DFT results

When tetragonal MgCu2HfTe4 in I-42m is calculated with WC, the atomic volume is 29 A^3/atom.